DFT results

A substitutional fluorine impurity at the tellurium site in AuAlTe2 (P4_2/m, tetragonal) (at the allowed chemical potentials that minimize its formation energy) was studied in r²SCAN+rVV10 with HSE06 band edges, where its formation energy with Fermi level at valence band top (charge +1) equals 0.31 eV and its formation energy with Fermi level at valence band top (charge -1) equals 3.04 eV. CaSb2Te4 (R-3m, rhombohedral) was studied in HSE06, where its theoretical layer band gap equals 1.39 eV. The random-alloy phase of BaxPb1−xTiO3 (x = 0.762) (P4mm, tetragonal) was studied in r2SCAN, where its mixing energy equals 2.4 meV/atom, its interaction parameter equals 0.067 eV per shared site, its density equals 6.40 g/cm³ and its volume above Vegard's law equals -0.7 %. The (110) surface of Ca6Al7O16 (I-43d) (ending in O over Ca2Al) was studied in r2SCAN, where its work function equals 3.21 eV. As measured, Ca6Al7O16 (I-43d) has a work function of 2.4 eV (electride C12A7:e-). Within HSE06, N on Se's site in SbAsSe3 (Pnma) (site 4c at 0.3 0.25 0.71) (remark: further charges may be stable) is found to have a transition level above valence band (+1/-1) of 0.13 eV and a transition level below conduction band (+1/-1) of 0.81 eV. Se on Br's site in C12H18Br4 (Cc) (site 4a at 0.29 0.46 0.64) was studied in r²SCAN+rVV10 with HSE06 band edges, where its unpaired electrons (charge +1) equals 2, its unpaired electrons (charge 0) equals 1 and its unpaired electrons (charge -1) equals 0.00. The (001) surface of K2Pd3S4 (Fddd, orthorhombic) (top layer K, then 2 S, from the bulk band edges) was studied in HSE06, where its electron affinity equals 2.32 eV. Hydrogen hopping between interstitial positions in HfO2 (hafnium(IV) oxide) (monoclinic, charge state -1) was studied in r2SCAN (remark: The r2SCAN search in the smaller supercell gave a path whose top lies 0.5 eV above this path's highest saddle in that same cell; this method missed its lab check), where its migration barrier (within the (1 0 0) plane) equals 1.63 eV. Within r2SCAN, Sr2CuO3 (Immm) is found to have a net moment of 0.00 μB per atom. The (11-20) surface of CaTiTeO6 (P312, trigonal) (top layer 2 O, then O, from the bulk band edges) was studied in r2SCAN, where its ionization potential equals 7.97 eV. Within r²SCAN+rVV10, the (101) surface of LaSb2 (lanthanum diantimonide) (Cmce, orthorhombic) (top layer La, then Sb) is found to have a tensile surface stress averaged over directions of 0.9 N/m. Within r²SCAN+rVV10, the (001) surface of Rb2GeS3 (C2/m, monoclinic) (top layer S, then Rb) is found to have an outer atoms move out from slab middle (S) of 0.01 Å. Within r2SCAN, the (001) surface of Y2Pt3CuSi4 (P-4m2, tetragonal) (top layer Y, then Si) is found to have a work function of 2.65 eV. The (100) surface of cubic Laves phase ZrZn2 (top layer a half-occupied layer of Zn, then Zr) was studied in r2SCAN, where its outer atoms move out from slab middle (Zn) equals -0.14 Å. The (100) surface of Ca2MgRh4Ge3 (P-4m2) (ending in CaMgRh2Ge over CaRh2Ge2 and, on the other side, ending in CaRh2Ge2 over CaMgRh2Ge) was studied in r2SCAN, where its mean surface energy equals 1.32 J/m² and its mean tensile surface stress averaged over directions equals 1.2 N/m. A substitutional gallium impurity at the hafnium site neighboring a substitutional yttrium impurity at the hafnium site in HfZrO4 (hafnium zirconate) (Pc, monoclinic) (ordered alloy structure) was studied in HSE06, where its binding energy (positive if they attract) (Fermi level at mid-gap) equals -0.06 eV. Tungsten on the molybdenum site in W2MoSe6 (P-6m2, hexagonal) (at the allowed chemical potentials that minimize its formation energy) was studied in r²SCAN+rVV10 with HSE06 band edges, where its formation energy with Fermi level in mid gap equals 0.01 eV. Within r²SCAN with HSE06 band edges, a substitutional magnesium impurity at the scandium site in orthorhombic perovskite scandium orthoaluminate (at the allowed chemical potentials that minimize its formation energy) (remark: further charges may be stable) is found to have a formation energy with Fermi level at valence band top (charge +1) of 2.10 eV, a formation energy with Fermi level at valence band top (charge 0) of 1.90 eV and a formation energy with Fermi level at valence band top (charge -1) of 2.89 eV. Within r²SCAN+rVV10, the (100) surface of Ba5Sb4 (Cmce) (ending in Sb over 2 Ba) is found to have a tensile surface stress averaged over directions of 0.2 N/m. Within HSE06, an indium substitutional neighboring a sulfur substitutional in c-elemental silicon (remark: shallow levels aren't counted) is found to have a highest stable charge of 1 e and a lowest stable charge of 0 e. Within r²SCAN with HSE06 band edges, the nitrogen self-interstitial in Ca(SCN)2 (calcium thiocyanate) (C2/c, monoclinic) is found to have a transition level above valence band (+1/0) of 1.21 eV, a transition level below conduction band (+1/0) of 3.39 eV, a transition level above valence band (0/-1) of 2.29 eV, a transition level below conduction band (0/-1) of 2.30 eV, a transition level above valence band (-1/-2) of 2.55 eV and a transition level below conduction band (-1/-2) of 2.04 eV. Within r2SCAN, the (30-1) surface of Mg2Si2AsP3 (C2, monoclinic) (top layer P, then Mg2Si2AsP) is found to have a surface energy of 0.87 J/m². A substitutional zirconium impurity at the lanthanum site in LaAgOTe (P4/nmm, tetragonal) was studied in HSE06, where its transition level above valence band (+1/0) equals 1.45 eV, its transition level below conduction band (+1/0) equals 0.95 eV, its transition level above valence band (0/-1) equals 2.03 eV and its transition level below conduction band (0/-1) equals 0.37 eV. Within HSE06, the (10-1) surface of MoO3 (Pc) (ending in half a plane of O over 2 O and Mo2O, from the bulk band edges) is found to have an ionization potential of 9.93 eV. When MoO3 (Pnma) is measured, the ionisation energy is 9.5 eV.